DFT results

According to PBEsol+SOC, Ba2CdUO6 in Fm-3m has a calculated minimum vertical band gap of 1.439 eV.

According to vdW-DF-C09, PdSnF6 in R-3m has a calculated minimum vertical band gap of 0.963 eV.

According to HSE06+D3(BJ), Hf3SnS5Se3 in P3m1 has a calculated minimum vertical band gap of 1.740 eV.

At the HSE12 level, ruthenium tetraphosphide in C2221 shows a calculated minimum vertical band gap of 2.182 eV and a hole effective mass (harmonic mean over directions) of 0.391 m_e. In experiments on RuP4 (r, CdP4 type, P21/c), the band gap is 0.38 eV (powder, 300 to 500 K, thermal gap, twice the resistivity activation energy, resistivity vs temperature).